a (110)-oriented NiFe₂Ru surface in P4/mmm, tetragonal (slab thickness = 8.4 Å) was studied in r2SCAN, where its density of states within about 0.2 eV of the Fermi level equals 0.688 states/eV per atom, its spin polarisation near the Fermi level equals -23.30 % and its largest spin moment on one atom equals 3.274 μB.
Within r2SCAN, a (112̄0)-oriented ordered Mg₀.₅Cd₀.₅S₀.₅Se₀.₅ surface in P3m1, trigonal (slab thickness = 8.3 Å) is found to have a surface energy of 0.46 J/m².
Within PBEsol+D3(BJ), Si-site P in silicon carbide (SiC) in R3m, rhombohedral ((111)-oriented, in-plane biaxial strain of -1%, 1 of 16 sites doped) (remark: doubtful) is found to have a net spin moment of the cell of 0.069 μB and a largest spin moment on one atom of 0.002 μB.
Ga-site Cd in GaCu₂ScO₄ in P3̄m1, trigonal (substitution level 1/4) was studied in PBEsol, where its substitution energy equals 2.55 eV.